tantalum molybdenum boride (TaMoB) in #63, (001) surface plane, slab thickness = 4.7 Å; DFT-r2SCAN; work function 4.03 eV
Co-Pt-Pd compound Co3PtPd2, (100) slab, with a thickness of about 11 Å, orientation given in the ordered crystal's own axes; DFT-r2SCAN; work function 4.67 eV